When Al2 As1 Ga1 P2 in P3m1 is calculated with TPSS, the average electron effective mass is 0.40 m0.

We ran mBJ on Al1 Li1 S2 in R-3m and found that its average electron effective mass is 0.52 m0.

When I6 In2 Rb1 Y1 in R3 is calculated with HLE17 (remark: doubtful), the average electron effective mass is 3.83 m0.

When CdBi2S4 in R-3m (-1.5% uniaxial strain along [1-100]) is calculated with rev-vdW-DF2, the average electron effective mass is 0.20 m0.

We ran LDA on In2 Mg1 Se2 Te2 in C2 and found that its average electron effective mass is 0.13 m0.

When Sr3In2Cu2O5Se2 in I4/mmm is calculated with r²SCAN, the average electron effective mass is 0.16 m0.

We ran GGA-PBEsol on Mg4 S1 Se4 Zn1 in P1 (-1% uniaxial strain along [001]) and found that its average electron effective mass is 0.18 m0.

When In2CS in P-4m2 is calculated with r²SCAN, the average electron effective mass is 0.07 m0.

We ran GGA-PBEsol on Al5 As1 Ga1 P5 in Pmm2 (+2.25% shear strain between [001] and [010]) and found that its average electron effective mass is 0.32 m0.

We ran vdW-DF-cx on Cd1 In1 Li1 Se1 Te2 in P1 (P1 order with 56% unlike pairs) and found that its average electron effective mass is 0.13 m0.

We ran mTASK on NaLiZnTe2 in P3m1 (+1.5% biaxial strain in the (0001) plane) and found that its average electron effective mass is 0.19 m0.

When corundum-type In2O3 in R-3c is calculated with BLYP, the average electron effective mass is 0.10 m0. When In2O3 (cubic, Ia-3) is measured, the electron mass is 0.3 m_e.